RbTlBi₂S₄ (P2/m) was studied in r2SCAN meta-GGA, where its greatest mass of either carrier in any direction equals 0.55 mₑ.

Tl2Sn2S3 (C2/c) was studied in r²SCAN+rVV10, where its greatest mass of either carrier in any direction equals 6.22 mₑ.

PtGeSe (R3) was studied in r²SCAN+rVV10, where its greatest mass of either carrier in any direction equals 0.38 mₑ.